According to r2SCAN, monoclinic PNO in Cc, #9 (+3% biaxial strain in the (001) plane) (remark: without LO-TO splitting) has a highest optical phonon frequency at Γ of 1332 cm⁻¹.